Simulation summary

[r²SCAN on r²SCAN+rVV10 geometries] hydroxylated α-Al2O3(0001), with 15.3 bridging OH per nm², O atom (in C10H14IrO4; bonded to C and Ir; O-C 1.29 Å, O-Ir 2.05 Å) of the adsorbed product of the step O-H* + Ir(acac)3 → O-Ir(acac)2* + Hacac, coverage 0.73 per nm² (remark: the product may have lower forms): atoms-in-molecules (AIM) charge on O in the ground state = -1.15 e, Bader charge of O with the core hole (hole charge included) = -0.71 e, Bader electron gain ΔN of the adsorbate in response to core ionization (overestimates the transferred charge) = 0.20
[r²SCAN] rutile SnO2, Ga on the Sn site (Ga_Sn), charge state -1: average partial charge from Bader analysis of 6 oxygen atoms 2.0 Å away from the defect center = -1.29 e, average partial charge from Bader analysis of 2 tin atoms 3.1 Å away from the defect center = 2.57 e, average partial charge from Bader analysis of 4 oxygen atoms 3.6 Å away from the defect center = -1.29 e, average partial charge from Bader analysis of 3 tin atoms 3.7 Å away from the defect center = 2.57 e
[r²SCAN on r²SCAN+rVV10 geometries] clean (100) surface of germanium with p(2×2) ordering of buckled dimers, O atom (bonded to C, and to Ge of the surface) of intact adsorbed acetic acid, surface concentration Γ = 0.78 nm⁻²: atoms-in-molecules (AIM) charge on O in the ground state = -1.23 e
[r²SCAN on r²SCAN+rVV10 geometries] SiO2(101) (α-cristobalite, single SiOH: 4.9 nm⁻²), surface O atom (bonded to H and Si, and to Hf of the adsorbate; level with the adsorbate-free surface's top heavy atom) beside the adsorbed product of the step Hf-O-H* + LaCp3 → Hf-O-La(C5H5)2* + CpH (earlier: HfCl4 binds at O-H and loses Cl as HCl, then H2O replaces the grafted group's Cl with OH, releasing HCl (three times)), surface concentration Γ = 0.61 nm⁻² (remark: the product may have lower forms): atoms-in-molecules (AIM) charge on O in the ground state = -1.47 e, Bader charge of O with the core hole (hole charge included) = -0.91 e
[r²SCAN] rutile GeO2, Mo on the Ge site (Mo_Ge), charge +2, atom: O with 1 Mo at 1.85 Å and 2 Ge at 1.94 to 2.04 Å, 1.8 Å from the defect: QTAIM atomic charge of O in the ground state = -1.11 e, Bader charge difference Δq of O (defective minus pristine crystal) = 0.18 e
[r²SCAN on r²SCAN+rVV10 geometries] amorphous InGaZnO4 with 6.9 OH groups/nm², surface O atom (bonded to Ga, and to Ta of the adsorbate; 1.0 Å below the adsorbate-free surface's top heavy atom) beside reacted TaCl5 (split into Cl4Ta (on In and O) and Cl (on Ga)), surface concentration Γ = 0.86 nm⁻² (remark: one small patch, and a learned potential made the glass; the surface is metastable, as it has a lower form; other products may be lower): atoms-in-molecules (AIM) charge on O in the ground state = -1.17 e, Bader charge of O with the core hole (hole charge included) = -0.74 e
[r²SCAN on r²SCAN+rVV10 geometries] hydroxylated wurtzite ZnO(10-10), with 3.0 terminal OH, 3.0 bridging OH and 3.0 H2O per nm², surface O atom (bonded to 3 Zn; accepting an H bond from O; 1.6 Å below the surface's top heavy atom; one of 4 alike): atoms-in-molecules (AIM) charge on O in the ground state = -1.26 e, Bader charge of O with the core hole (hole charge included) = -0.79 e
[r²SCAN on r²SCAN+rVV10 geometries] GaAs(110) slab with each top Ga terminated by a single OH and each top As by a single H, O atom (in ClMoO2; bonded to Mo; one of 2 alike) of the adsorbed product of the step O-H* + MoO2Cl2 → O-MoO2Cl* + HCl, surface concentration Γ = 0.74 nm⁻² (remark: the surface is metastable, as it has a lower form; the product may have lower forms): atoms-in-molecules (AIM) charge on O in the ground state = -0.87 e, initial-state ΔBE(O 1s) range across like atoms (max − min) = 0.08 eV
[r²SCAN on r²SCAN+rVV10 geometries] bare Si(100), with buckled dimers (p(2×2)), O atom (bonded to C, and to Si of the surface) of intact adsorbed HCHO, coverage 0.85 per nm²: atoms-in-molecules (AIM) charge on O in the ground state = -1.33 e, Bader charge of O with the core hole (hole charge included) = -0.79 e, Bader electron gain ΔN of the adsorbate in response to core ionization (overestimates the transferred charge) = 0.36
[r²SCAN on r²SCAN+rVV10 geometries] hydroxylated (-111) surface of monoclinic HfO2 with 2.3 terminal and 2.3 bridging OH groups per nm², surface O atom (bonded to 3 Hf, and to Hf of the adsorbate; 1.3 Å below the adsorbate-free surface's top heavy atom) beside the adsorbed product of the step O-Hf(NEtMe)3* → O-HfH(NEtMe)2* + MeN=CHMe (earlier: Hf(NEtMe)4 binds at O-H and loses NEtMe as HNEtMe), surface concentration Γ = 0.76 nm⁻² (remark: the product may have lower forms): atoms-in-molecules (AIM) charge on O in the ground state = -1.35 e, Bader charge of O with the core hole (hole charge included) = -0.83 e
[RPBE] Ni (No. 225), O at a vacancy trap site, FM state, O 4-fold coordinated to Ni: q_Bader(O) = -0.91 e, oxygen atomic volume V from Bader partitioning = 9.5 Å³, O site moment, m(O) = 0.17 μB, net magnetic moment change vs. the perfect lattice = -0.3 μB
[r²SCAN on r²SCAN+rVV10 geometries] hydroxylated m-ZrO2(-111) at a bridging OH coverage of 4.5 nm⁻², O atom (in C4H10O3P; bonded to H and P, and to Zr of the surface; donating an H bond to O) of reacted BuPO3H2 (split into C4H10O3P (on Zr) and H (on O)), surface concentration Γ = 0.75 nm⁻² (remark: other products may be lower): atoms-in-molecules (AIM) charge on O in the ground state = -1.49 e, Bader charge of O with the core hole (hole charge included) = -0.91 e, Bader electron gain ΔN of the adsorbate in response to core ionization (overestimates the transferred charge) = 0.19
[r²SCAN] monoclinic HfO2(010) between TiN(001) electrodes with 7.5 more O per nm², O atom (bonded to 1 Ti at 1.78 Å and 1 Hf at 1.96 Å with an angle of 127°; 1.6 Å into the monoclinic HfO2(010) from the electrode's outer plane) in a stack (remark: one small model of the interface): oxygen net charge from Bader partitioning of the ground-state density = -1.16 e, number of electrons gained by the core-ionized atom in bands within ~1 eV of EF = -0.01
[r²SCAN] HfZrO4 (No. 7), Mg–vacancy defect pair (Mg_Hf–Va_O), polar orthorhombic phase, alternating Hf/Zr (001) layers, charge state 0, O site coordinated by 2 Hf (2.04–2.13 Å) and 1 Zr (2.17 Å): average partial charge from Bader analysis of 2 oxygen atoms 3.2 Å away from the defect center = -1.33 e, Hf Bader charge (one atom, 3.2 Å from the defect center) = 2.60 e, average partial charge from Bader analysis of 2 oxygen atoms 3.4 Å away from the defect center = -1.36 e, O Bader charge (one atom, 3.6 Å from the defect center) = -1.33 e, O Bader charge (one atom, 3.8 Å from the defect center) = -1.35 e, O Bader charge (one atom, 5.0 Å from the defect center) = -1.32 e
[r²SCAN on r²SCAN+rVV10 geometries] bare W(110), O atom (in ClMoO2; bonded to Mo, and to W of the surface) of the adsorbed product of the step MoO2Cl2 → MoO2Cl* + Cl*, coverage 0.88 per nm² (remark: the product may have lower forms): atoms-in-molecules (AIM) charge on O in the ground state = -1.02 e, Bader charge of O with the core hole (hole charge included) = -0.71 e, Bader electron gain ΔN of the adsorbate in response to core ionization (overestimates the transferred charge) = 0.83
[r²SCAN] c-In2O3, O interstitial (O_i), charge 0, atom: O with 1 O at 1.50 Å and 3 In at 2.13 to 2.23 Å, bonded to the defect's own O: QTAIM atomic charge of O in the ground state = -0.74 e, Bader charge difference Δq of O (defective minus pristine crystal) = 0.55 e